{"compound": "CuAg₅", "space_group": "P4/mmm", "method": "PET-OMAD-S (machine-learned potential)", "Hill shear modulus [GPa]": 35.60, "Hill-averaged Young's modulus [GPa]": 97.10, "C11 [GPa]": 172.7, "C12 [GPa]": 72.36, "C13 [GPa]": 110.5, "C33 [GPa]": 136.1}
{"compound": "Ga₃Cs₃Sb₂AsH₃", "space_group": "R3", "method": "PBE0-1/3", "Hill shear modulus [GPa]": 19.35, "Hill-averaged Young's modulus [GPa]": 47.78, "highest zone-center phonon frequency of the computed cell [1/cm]": 1660, "energy relative to the composition-weighted average of CsGaSbH and CsGaAsH in their P3m1 forms [meV/atom]": 0.674, "ν (Hill average)": 0.234, "polycrystalline longitudinal sound velocity [km s⁻¹]": 3.418}
{"compound": "BaCuF₃", "space_group": "Pm3̄m", "method": "PET-MAD-S 1.6 (machine-learned potential)", "Hill shear modulus [GPa]": 14.64, "Hill-averaged Young's modulus [GPa]": 41.20, "C11 [GPa]": 110.8, "C12 [GPa]": 55.28, "C44 [GPa]": 9.26, "ν (Hill average)": 0.407}
{"compound": "Bi₂Mg", "space_group": "I4₁22", "method": "DFT (PBEsol)", "Hill shear modulus [GPa]": 6.57, "Hill-averaged Young's modulus [GPa]": 18.38, "C11 [GPa]": 33.84, "C12 [GPa]": 33.34, "C13 [GPa]": 22.35, "C33 [GPa]": 49.52}
{"compound": "Ba₃NF₃", "space_group": "P2₁/m", "method": "PET-MAD-S 1.6 (machine-learned potential)", "Hill shear modulus [GPa]": 22.83, "Hill-averaged Young's modulus [GPa]": 58.72, "ν (Hill average)": 0.286, "polycrystalline longitudinal sound velocity [km s⁻¹]": 3.907, "isotropic aggregate VS [km s⁻¹]": 2.139, "Debye temperature ΘD from the average sound velocity [K]": 249.8}
{"compound": "CaSiSeO6", "space_group": "P312", "method": "DFT (PBEsol)", "Hill shear modulus [GPa]": 74.57, "Hill-averaged Young's modulus [GPa]": 188.6, "C11 [GPa]": 329.9, "C12 [GPa]": 117.7, "C13 [GPa]": 58.09}
{"compound": "Lu₃K₃Se₂S₄", "space_group": "C2/m", "method": "CAM-B3LYP", "Hill shear modulus [GPa]": 27.32, "Hill-averaged Young's modulus [GPa]": 67.98, "highest zone-center phonon frequency of the computed cell [1/cm]": 269.0, "energy relative to the composition-weighted average of KLuSe₂ and KLuS₂ in their P3̄m1 forms [meV/atom]": 4.773, "ν (Hill average)": 0.244, "polycrystalline longitudinal sound velocity [km s⁻¹]": 4.089}
{"compound": "MgCs₂I₄", "space_group": "I4/mmm", "method": "PET-MAD-S 1.6 (machine-learned potential)", "Hill shear modulus [GPa]": 7.99, "Hill-averaged Young's modulus [GPa]": 19.81, "C11 [GPa]": 26.42, "C12 [GPa]": 4.78, "C13 [GPa]": 6.90, "C33 [GPa]": 24.18}
{"compound": "InYKCsCl₆", "space_group": "R3", "method": "PET-MAD-S 1.6 (machine-learned potential)", "Hill shear modulus [GPa]": 5.71, "Hill-averaged Young's modulus [GPa]": 15.32, "C11 [GPa]": 28.72, "C12 [GPa]": 15.17, "C13 [GPa]": 11.14, "C33 [GPa]": 18.72}
{"compound": "MoPd3", "space_group": "I4/mmm", "method": "MACE-MPA-0 (machine-learned potential)", "Hill shear modulus [GPa]": 90.64, "Hill-averaged Young's modulus [GPa]": 236.7, "C11 [GPa]": 281.0, "C12 [GPa]": 169.1, "C13 [GPa]": 159.1, "C33 [GPa]": 288.6}
{"compound": "Ca6AgAuIn4", "space_group": "I4/mmm", "method": "PET-OMat-S (machine-learned potential)", "remark": "doubtful: it relaxed to a cell whose proportions differ from the given one's by over 8%", "Hill shear modulus [GPa]": 18.98, "Hill-averaged Young's modulus [GPa]": 48.97, "highest zone-center phonon frequency of the computed cell [1/cm]": 190.6, "energy relative to the composition-weighted average of Ca₃AgIn₂ and Ca₃AuIn₂ in their P4/mmm forms [meV/atom]": 0.185, "ν (Hill average)": 0.290, "polycrystalline longitudinal sound velocity [km s⁻¹]": 3.553}
{"compound": "CuBrCl", "space_group": "P21/m", "method": "HSE06+D3(BJ)", "remark": "doubtful", "Hill shear modulus [GPa]": 12.04, "Hill-averaged Young's modulus [GPa]": 30.50, "maximum local spin moment [μB]": 0.599, "ν (Hill average)": 0.267}
{"compound": "BaGa2As2", "space_group": "R-3m", "method": "MACE-MPA-0 (machine-learned potential)", "Hill shear modulus [GPa]": 26.54, "Hill-averaged Young's modulus [GPa]": 66.00, "C11 [GPa]": 77.23, "C12 [GPa]": 13.96, "C13 [GPa]": 30.94, "C33 [GPa]": 83.78}
{"compound": "Cu₂TiCa", "space_group": "P4/mmm", "method": "MACE-MPA-0 (machine-learned potential)", "Hill shear modulus [GPa]": 32.74, "Hill-averaged Young's modulus [GPa]": 84.34, "C11 [GPa]": 103.2, "C12 [GPa]": 52.48, "C13 [GPa]": 41.49, "C33 [GPa]": 119.7}
{"compound": "Sn₂Zn₄TeSe₅", "space_group": "C2/m", "method": "MACE-MPA-0 (machine-learned potential)", "Hill shear modulus [GPa]": 15.40, "Hill-averaged Young's modulus [GPa]": 40.48, "ν (Hill average)": 0.314, "polycrystalline longitudinal sound velocity [km s⁻¹]": 3.034, "isotropic aggregate VS [km s⁻¹]": 1.580, "Debye temperature ΘD from the average sound velocity [K]": 185.3}
{"compound": "NbWGeSi₃", "space_group": "P4/mmm", "method": "PET-OMAD-S (machine-learned potential)", "Hill shear modulus [GPa]": 131.2, "Hill-averaged Young's modulus [GPa]": 316.7, "C11 [GPa]": 302.2, "C12 [GPa]": 125.3, "C13 [GPa]": 96.15, "C33 [GPa]": 383.1}
{"compound": "Li2SrCaAs2", "space_group": "P-3m1", "method": "PET-MAD-S 1.6 (machine-learned potential)", "Hill shear modulus [GPa]": 36.46, "Hill-averaged Young's modulus [GPa]": 85.67, "C11 [GPa]": 104.2, "C12 [GPa]": 19.86, "C13 [GPa]": 22.16, "C33 [GPa]": 66.09}
{"compound": "NiMn₅", "space_group": "P6̄2m", "method": "MEAM (force field)", "Hill shear modulus [GPa]": 44.87, "Hill-averaged Young's modulus [GPa]": 121.7, "C11 [GPa]": 205.6, "C12 [GPa]": 114.4, "C13 [GPa]": 101.6, "C33 [GPa]": 219.8}
{"compound": "ZnAu₂TiLa", "space_group": "I4̄m2", "method": "SevenNet-l3i5 (machine-learned potential)", "Hill shear modulus [GPa]": 18.04, "Hill-averaged Young's modulus [GPa]": 50.45, "C11 [GPa]": 93.52, "C12 [GPa]": 78.07, "C13 [GPa]": 71.50, "C33 [GPa]": 121.1}
{"compound": "SnCoSb", "space_group": "F4̄3m", "method": "PET-OMat-S (machine-learned potential)", "Hill shear modulus [GPa]": 24.58, "Hill-averaged Young's modulus [GPa]": 67.41, "C11 [GPa]": 154.4, "C12 [GPa]": 53.52, "C44 [GPa]": 14.50, "ν (Hill average)": 0.371}
{"compound": "LaHI2", "space_group": "R3m", "method": "PET-MAD-S 1.6+D3(BJ) (machine-learned potential)", "Hill shear modulus [GPa]": 13.23, "Hill-averaged Young's modulus [GPa]": 32.91, "C11 [GPa]": 66.66, "C12 [GPa]": 16.16, "C13 [GPa]": 6.39, "C33 [GPa]": 25.32}
{"compound": "NiCuC4N4", "space_group": "Cmcm", "method": "PET-OMat-S+D3(BJ) (machine-learned potential)", "Hill shear modulus [GPa]": 23.43, "Hill-averaged Young's modulus [GPa]": 60.82, "ν (Hill average)": 0.298}
{"compound": "TiSi2C3", "space_group": "P63mc", "method": "PET-MAD-S 1.6 (machine-learned potential)", "Hill shear modulus [GPa]": 120.6, "Hill-averaged Young's modulus [GPa]": 299.8, "C11 [GPa]": 412.0, "C12 [GPa]": 106.0, "C13 [GPa]": 72.22, "C33 [GPa]": 424.1}
{"compound": "CaGe₂Br₆", "space_group": "R3̄m", "method": "rVV10", "Hill shear modulus [GPa]": 9.87, "Hill-averaged Young's modulus [GPa]": 25.47, "C11 [GPa]": 42.99, "C12 [GPa]": 14.05, "C13 [GPa]": 12.26}